wurtzite-structure Ga<sub>0.75</sub>Sc<sub>0.25</sub>N with 16.7% of its cation sites occupied by B, fully relaxed, single Ga<sub>28</sub>Sc<sub>12</sub>B<sub>8</sub>N<sub>48</sub> SQS
functional: r2SCAN
remark: not checked against measurements
a-axis length: 3.182 angstrom
c-axis lattice parameter: 5.052 angstrom

AlN(10-10) passivated with NH<sub>2</sub> on Al and H on N, one on each top-layer atom, reaction N-AlMe2* + NH3 → N-AlMe(NH2)* + CH4 (co-reactant's ligand exchange; following N-H* + AlMe3 → N-AlMe2* + CH4; the grafted Al is bonded to one N and one NH2 of the surface), in-plane supercell area 0.93 nm²
functional: transition-state theory on HSE06-D3(BJ)//r²SCAN+rVV10
remark: r2SCAN+rVV10 missed its lab check on barriers; a higher saddle may lie on the way
log10 of the number of barrier crossings per second per free site from the gas at 1 Torr, 100 °C: -14.3
log10 of the number of barrier crossings per second per free site from the gas at 1 Torr, 200 °C: -10.6
log10 of the number of barrier crossings per second per free site from the gas at 1 Torr, 300 °C: -8.2
log10 of the number of barrier crossings per second per free site from the gas at 1 Torr, 400 °C: -6.5
log k (base 10, s⁻¹) referenced to the adsorbed state, T = 100 °C: -8.8
log k (base 10, s⁻¹) referenced to the adsorbed state, T = 200 °C: -4.2